DFT results

At the r2SCAN level, delafossite CoPtO$_2$ (remark: not checked against measurements) shows a λ of 0.0668, a transport e-ph coupling strength in the a direction, λ$_{tr}$,a of 0.0732, a transport electron-phonon coupling constant λ$_{tr}$ along c of 0.0689 and an ω$_{ln}$ (log-averaged phonon frequency) of 16.3 meV.
According to RPBE, Lu$_2$Au$_2$In [P4/mbm] (remark: not checked against measurements; the phonons aren't converged; the lattice has imaginary phonons at 295 K in one or more functionals) has a λ of 0.507, a transport e-ph coupling strength in the a direction, λ$_{tr}$,a of 0.524, a transport electron-phonon coupling constant λ$_{tr}$ along c of 0.684 and an ω$_{ln}$ (log-averaged phonon frequency) of 6.21 meV.